Simulation summary

- reaction NiCl* → Ni* + Cl* on Ni-terminated δ-Ni2Si(100) (axes b < a < c) precovered with 15.3 Si per nm², 1.05 nm² cell: harmonic transition-state theory on rev-vdW-DF2 (remark: this method missed its lab check on clean surfaces' barriers; the barrier may be far too high, as the path may not begin at the reactant's lowest pose) log10 of the backward rate constant in s⁻¹ (300 °C, per site at unit coverages) 5.0
- free-standing (011) slab of polar orthorhombic (Pca21) Hf₀.₅Zr₀.₅O₂ with 4 cation layers, polar axis c, Hf and Zr in alternate planes, 1×2 cell, with 1 × (O²⁻ added on the positive face and O²⁻ taken off on the negative face) per 75 Å² cell, faces named by its polarization as cut: PBEsol on r2SCAN+rVV10 geometries (remark: not checked against measurements; the film left that phase as it relaxed, and what it became depends on the search; the bare film is only metastable) energy change from the bare film (per pair of charges put on the faces, negative if favorable) -2.807 eV
- SiH(NMe2)3 adsorbed on fluorinated bixbyite Y2O3(111), with 3.1 bridging F per nm², coverage 0.52 per nm², intact: r2SCAN+rVV10 shortest bond from adsorbate N to surface Y 2.61 Å, shortest bond from adsorbate H to surface Y 2.36 Å, shortest bond from adsorbate Si to surface O 1.67 Å, largest change in Si-H bond length on adsorption 0.231 Å, largest change in Si-N bond length on adsorption 0.107 Å, largest change in C-N bond length on adsorption 0.019 Å
- bare wurtzite ZnO(10-10), ordered monolayer of the amine C6H7N (R-NH2 → RNH2*, R = phenyl), 3.98 molecules per nm², 2 per cell: optB88-vdW on rev-vdW-DF2 geometries (remark: not checked against measurements) reaction energy per molecule (from the uncoated surface and the gas, negative if favourable) -1.77 eV
- aqueous conversion of [Bi(C6H4O7)(H2O)3]⁻ (pentagonal pyramidal, singlet, ligand bound by 1 alcohol O and 2 carboxyl O) to [Bi(C6H4O7)(H2O)4]⁻ (pentagonal bipyramidal, singlet, ligand bound by 1 alcohol O and 2 carboxyl O), balanced by liquid water; ligand, in any protonation state: citrate: ωB97M-V/SMD//B3LYP-D4 with 12 explicit outer waters and a learned potential's vibrations (remark: not checked against measurements; unsure by about 10 kJ/mol) standard Gibbs energy change at 25 °C 10.0 kJ/mol
- gas-phase protonolysis TS for Ta(NH₂)I₄ + NH₃ → Ta(NH₂)₂I₃ + HI, singlet path, step 1 of 2: ωB97X-D3(BJ) Ta-I distance (bond that the reaction breaks) 4.00 Å, Ta-I Mayer bond order (bond that the reaction breaks) 0.20, H-N distance (bond that the reaction breaks) 1.05 Å, H-N Mayer bond order (bond that the reaction breaks) 0.85, Ta-N distance (bond that the reaction forms) 2.26 Å, Ta-N Mayer bond order (bond that the reaction forms) 0.56
- Mo(110)-(2×1)-O (θ = 1/2, 3-fold hollow sites), surface Mo atom (bonded to O and 10 Mo, and to O of the adsorbate; 1.0 Å below the adsorbate-free surface's top heavy atom) beside reacted Hf(MeCp)2Me(OMe) (split into C13H17HfO (on Mo and O) and CH3 (on Mo)), coverage 0.55 per nm²: r2SCAN on r2SCAN+rVV10 geometries (remark: other products may be lower) Bader charge of Mo (ground state) 0.53 e, Bader charge of Mo (with the core hole, counting its charge) 0.09 e
- Al(CH3CH(CH2)CH3)3 adsorbed on Al/Ni-terminated NiAl(110) precovered with 1.8 CH3CH(CH2)CH3 per nm², 1.64 nm² cell: r2SCAN+rVV10//rev-vdW-DF2 (remark: the same calculation in rev-vdW-DF2 missed its lab check on clean surfaces; an adsorbed state may be short-lived) adsorption energy (negative if bound) -1.37 eV
- CoO (bulk) (space group Fm-3m), etch reaction CoO(s) + 2 CF3COOH(g) → Co(CF3COO)2(g) + H2O(g): HSE06-D3(BJ)//r2SCAN+rVV10 (remark: only r2SCAN+rVV10 has a lab check's verdict) overall reaction energy per atom removed 1.00 eV
- titanium mononitride (space group No. 225), ordered alloy formed by replacing 1 out of every 8 Ti atoms with Sc, neutral Ti7ScN8 cell of symmetry Fm-3m, in tension along [100], other stresses relaxed: GGA-PBEsol (remark: not checked against measurements; earlier instabilities weren't tested; the pure host has one before its peak) ideal tensile strength (first peak of the true stress) 34.6 GPa, engineering tensile strain at the peak stress 15 %, change in the ideal tensile strength from the pure host's -2.6 %
- Mg impurity at the (112̄2) symmetric tilt boundary with [11̄00] tilt axis in hexagonal close-packed Ru, substituting on the most open Ru site, one solute atom per 0.95 nm²: r²SCAN (remark: this method missed its lab check) segregation energy from a substitutional site in bulk Ru (negative if bound) -0.48 eV
- amorphous Hf2Si2O5N2, one H2 molecule, at one cell's lowest site, centred 2.59 Å from the nearest atom of the undisturbed glass, closest contact H to Hf 2.58 Å, at rest: r2SCAN+rVV10 (remark: a learned potential made the glass) Bader charge of the molecule 0.00 e, bond length in the molecule 0.758 Å, largest displacement of an atom of the glass 0.05 Å, strain energy of the glass 0.01 eV